formula; symmetry; theory; D_calc [g cm⁻³]; ΔE vs. competing phases [meV atom⁻¹]; energy of cohesion [eV atom⁻¹]; total DOS at the Fermi energy [per eV per atom]
Ba5SbI4; I4/m; r²SCAN+rVV10; 5.17; -1; 3.60; 0.53